CrIn4Br7 [C2/m, #12] | r²SCAN+U+rVV10 | occupation n_5s per In atom 1.8 | centre of gravity of the occupied In 5s states with respect to the Fermi energy -3.35 eV | occupation n_5p per In atom 1.0 | occupation n_3d per Cr atom 4.6 | centre of gravity of the occupied Cr 3d states with respect to the Fermi energy -3.19 eV | occupation n_4p per Br atom 5.3
La4B2N5 [C2/m, #12] | r2SCAN | occupation n_2p per N atom 3.9 | centre of gravity of the occupied N 2p states with respect to the Fermi energy -3.30 eV
PdIrSb6 [C2/m, #12] | r²SCAN+rVV10 | occupation n_5p per Sb atom 3.2 | centre of gravity of the occupied Sb 5p states with respect to the Fermi energy -3.83 eV
PtMn2MoN [P4/mmm, #123] | r2SCAN | occupation n_4d per Mo atom 5.1 | centre of gravity of the occupied Mo 4d states with respect to the Fermi energy -2.95 eV | occupation n_3d per Mn atom 5.5 | centre of gravity of the occupied Mn 3d states with respect to the Fermi energy -3.21 eV | occupation n_5d per Pt atom 9.0 | centre of gravity of the occupied Pt 5d states with respect to the Fermi energy -3.64 eV
PrFe(CN)6·4H2O [Cmcm, #63] | r²SCAN+rVV10 | occupation n_2p per O atom 5.0 | occupied O 2p band centre relative to the VBM -4.28 eV | occupation n_2p per N atom 3.6 | occupied N 2p band centre relative to the VBM -2.96 eV | occupation n_1s per H atom 0.3 | occupied H 1s band centre relative to the VBM -7.42 eV
PdCo2Nb8Sb4 [I-42m, #121] | r2SCAN | occupation n_5s per Sb atom 1.4 | centre of gravity of the occupied Sb 5s states with respect to the Fermi energy -10.52 eV | occupation n_5p per Sb atom 3.5 | centre of gravity of the occupied Sb 5p states with respect to the Fermi energy -3.91 eV
MgV2O10P2 [C2/m, #12] | r²SCAN+U | occupation n_3d per V atom 3.0 | occupied V 3d band centre relative to the VBM -3.62 eV | occupation n_3p per P atom 1.0 | occupied P 3p band centre relative to the VBM -6.54 eV | occupation n_2p per O atom 5.0 | occupied O 2p band centre relative to the VBM -4.22 eV
C13H16O4S [P21, #4] | r²SCAN+rVV10 | occupation n_3p per S atom 1.8 | occupied S 3p band centre relative to the VBM -7.01 eV
Sn2Ca5Sb6 [Pbam, #55] | r²SCAN+rVV10 | occupation n_5s per Sn atom 1.4 | occupied Sn 5s band centre relative to the VBM -8.41 eV | occupation n_5p per Sn atom 2.6 | occupation n_5s per Sb atom 1.7 | occupied Sb 5s band centre relative to the VBM -9.19 eV | occupation n_5p per Sb atom 4.2
Sr2NiRhSn4 [Amm2] | r2SCAN | occupation n_5p per Sn atom 3.0 | centre of gravity of the occupied Sn 5p states with respect to the Fermi energy -2.85 eV
InBiAg2S4 [Pmn21, #31] | r²SCAN+rVV10 | occupation n_4d per Ag atom 9.8 | occupied Ag 4d band centre relative to the VBM -2.92 eV | occupation n_6s per Bi atom 1.9 | occupied Bi 6s band centre relative to the VBM -10.45 eV | occupation n_6p per Bi atom 2.2 | occupation n_5s per In atom 0.9
PaC2 [I4/mmm] | r2SCAN | occupation n_6d per Pa atom 2.5 | centre of gravity of the occupied Pa 6d states with respect to the Fermi energy -4.18 eV | occupation n_5f per Pa atom 1.6 | centre of gravity of the occupied Pa 5f states with respect to the Fermi energy -1.54 eV | occupation n_2p per C atom 2.9 | centre of gravity of the occupied C 2p states with respect to the Fermi energy -4.31 eV
VMnPd3 [C2/c] | r2SCAN | occupation n_3d per V atom 3.8 | centre of gravity of the occupied V 3d states with respect to the Fermi energy -1.67 eV | occupation n_3d per Mn atom 5.5 | centre of gravity of the occupied Mn 3d states with respect to the Fermi energy -3.06 eV | occupation n_4d per Pd atom 9.3 | centre of gravity of the occupied Pd 4d states with respect to the Fermi energy -3.24 eV
HfZrNbPd [P4mm] | r2SCAN | occupation n_4d per Pd atom 9.2 | centre of gravity of the occupied Pd 4d states with respect to the Fermi energy -3.86 eV
PdSb [P21/m, #11] | r2SCAN | occupation n_4d per Pd atom 9.3 | centre of gravity of the occupied Pd 4d states with respect to the Fermi energy -3.52 eV | occupation n_5s per Sb atom 1.7 | centre of gravity of the occupied Sb 5s states with respect to the Fermi energy -9.45 eV | occupation n_5p per Sb atom 3.2 | centre of gravity of the occupied Sb 5p states with respect to the Fermi energy -3.74 eV
NiSrP2 [Cmcm, #63] | r2SCAN | occupation n_3d per Ni atom 8.9 | centre of gravity of the occupied Ni 3d states with respect to the Fermi energy -2.33 eV | occupation n_3p per P atom 3.9 | centre of gravity of the occupied P 3p states with respect to the Fermi energy -3.76 eV
TaAlBa2S6 [R-3m, #166] | r2SCAN | occupation n_5p per Ba atom 6.0 | occupied Ba 5p band centre relative to the VBM -12.82 eV | occupation n_3p per Al atom 1.8 | occupation n_5d per Ta atom 3.6 | occupation n_3p per S atom 4.9 | occupied S 3p band centre relative to the VBM -2.60 eV
Cr2Te2Se [R-3m, #166] | r²SCAN+rVV10 | occupation n_4p per Se atom 4.8 | occupied Se 4p band centre relative to the VBM -4.22 eV
Li4Ni2H3P4O16 [P1, #1] | r²SCAN+U | occupation n_2p per O atom 5.1 | occupied O 2p band centre relative to the VBM -3.01 eV
PdNi3TiZrHfAs4 [Pm, #6] | r2SCAN | occupation n_3d per Ni atom 8.9 | centre of gravity of the occupied Ni 3d states with respect to the Fermi energy -2.22 eV | occupation n_4d per Pd atom 9.1 | centre of gravity of the occupied Pd 4d states with respect to the Fermi energy -4.20 eV | occupation n_4s per As atom 1.6 | centre of gravity of the occupied As 4s states with respect to the Fermi energy -12.20 eV
Pd4In3Al [R3] | r2SCAN | occupation n_3p per Al atom 2.0 | centre of gravity of the occupied Al 3p states with respect to the Fermi energy -3.54 eV
C13H9NO5 [P-1, #2] | r²SCAN+rVV10 | occupation n_2p per N atom 3.4 | occupied N 2p band centre relative to the VBM -6.10 eV
Sc4Pd3Ga16 [P4/mmm] | r2SCAN | occupation n_3d per Sc atom 2.0 | centre of gravity of the occupied Sc 3d states with respect to the Fermi energy -2.44 eV | occupation n_4d per Pd atom 9.2 | centre of gravity of the occupied Pd 4d states with respect to the Fermi energy -4.55 eV | occupation n_4s per Ga atom 1.1 | centre of gravity of the occupied Ga 4s states with respect to the Fermi energy -7.01 eV
ZrPt6Zn5 [Cmmm] | r2SCAN | occupation n_4d per Zr atom 3.1 | centre of gravity of the occupied Zr 4d states with respect to the Fermi energy -3.82 eV | occupation n_5d per Pt atom 9.2 | centre of gravity of the occupied Pt 5d states with respect to the Fermi energy -3.74 eV | occupation n_3d per Zn atom 10 | centre of gravity of the occupied Zn 3d states with respect to the Fermi energy -7.62 eV